First-principles data

## MgAl2Se3S [Cm]
LDA results
mixing energy relative to MgAl2Se4 and MgAl2S4 in the P-42m structure: 4.546 meV per atom